First-principles data

gaseous SnF(NH2)3⁺, doublet, cation of: triamidofluorotin
functional: ωB97X-D3(BJ)
zero-point energy correction: 2.097 eV

gaseous Sc(OMe)2⁺, singlet, cation of: dimethoxoscandium
functional: ωB97X-D3(BJ)
zero-point energy correction: 2.295 eV

gaseous CoCl(NH2)⁺, quintet, cation of: amidochlorocobalt
functional: ωB97X-D3(BJ)
remark: a ground state's spin is unsure
zero-point energy correction: 0.678 eV
lowest normal-mode frequency (harmonic): 42 cm-1
highest harmonic vibrational frequency: 3544 cm-1

gaseous HfCl3(OMe)⁺, doublet, cation of: trichloro(methoxo)hafnium
functional: ωB97X-D3(BJ)
zero-point energy correction: 1.129 eV